{"formula": "NH3 adsorbed on Mo(110) precovered with 10.7 F per nm²", "case": "1.12 nm² cell", "xc": "rev-vdW-DF2", "remark": "the layer has a lower arrangement that the search missed", "d(N_ads–Mo_surf), shortest [angstrom]": 2.29, "r_max(N–H), adsorbate-internal bonds [angstrom]": 1.03}